Calculated properties

DFT (r2SCAN) run on hexagonal manganese cobalt arsenide (MnCoAs) [P-62m] finished: net spin moment = 1.44 μB/atom
DFT (r2SCAN) run on rhombohedral gallium aluminum arsenide (Ga7Al4As11) [R3m] finished: net spin moment = 0.00 μB/atom
DFT (r2SCAN) run on orthorhombic KCuMoO4(OH) [Pnma] finished: net spin moment = 0.00 μB/atom
DFT (r2SCAN) run on monoclinic intermetallic Cs4AuInSn3 [Cc] finished: net spin moment = 0.00 μB/atom
r2SCAN+rVV10 run on rhombohedral magnesium mercury oxide (Mg4HgO5) [R-3m] finished: net spin moment = 0.00 μB/atom
DFT (r2SCAN) run on orthorhombic barium plumbate [Imma] finished: net spin moment = 0.00 μB/atom
DFT (r2SCAN) run on orthorhombic intermetallic HfNbNi2 [Pmmn] finished: net spin moment = 0.00 μB/atom
optB86b-vdW run on monoclinic SbBr3Cl4 [C2/m] finished: net spin moment = 0.00 μB/atom
DFT (r2SCAN) run on NaLaMgWO6 [Pc] finished: net spin moment = 0.00 μB/atom
DFT (r2SCAN) run on hexagonal MoBC [P63mc] finished: net spin moment = 0.00 μB/atom
DFT (r2SCAN) run on trigonal titanium technetium oxide (Ti2TcO6) [P-31m] finished: net spin moment = 0.00 μB/atom
DFT (r2SCAN) run on ZrTiFe4 [F-43m] finished: net spin moment = 1.15 μB/atom
DFT (r2SCAN) run on PdHfO4 [P21] finished: net spin moment = 0.00 μB/atom
DFT (r2SCAN) run on monoclinic intermetallic NdZr3Ta2 [P21/m] (remark: 4f moments left out) finished: net spin moment = 0.00 μB/atom
DFT (r2SCAN) run on tetragonal platinum gallium silicide (PtGaSi2) [I4/mmm] finished: net spin moment = 0.00 μB/atom
DFT (r2SCAN) run on Al2W3N6 [Cm] finished: net spin moment = 0.00 μB/atom
DFT (r2SCAN) run on MgMn3Ni4 [Im-3m] finished: net spin moment = 1.82 μB/atom
r2SCAN+rVV10 run on tetragonal lithium manganese iron telluride (LiMn2FeTe4) [I-42m] finished: net spin moment = 0.62 μB/atom
DFT (r2SCAN) run on orthorhombic intermetallic BaHfAg4 [Pmma] finished: net spin moment = 0.00 μB/atom
r2SCAN+rVV10 run on orthorhombic yttrium scandium zirconium phosphide (Y2Sc2ZrP3) [Cmcm] finished: net spin moment = 0.00 μB/atom
DFT (r2SCAN) run on cubic manganese molybdenum nitride (Mn3MoN4) [I-43m] finished: net spin moment = 0.00 μB/atom
r2SCAN+rVV10 run on BiIr2O7 [Imm2] (remark: the magnetic order is undecided) finished: net spin moment = 0.05 μB/atom
DFT (r2SCAN) run on triclinic Ti2GeWN6 [P-1] (remark: the magnetic order is undecided) finished: net spin moment = 0.02 μB/atom
DFT (r2SCAN) run on monoclinic vanadium chromium gallium nitride (V7CrGa4N4) [Pm] (remark: the magnetic order is undecided) finished: net spin moment = 0.00 μB/atom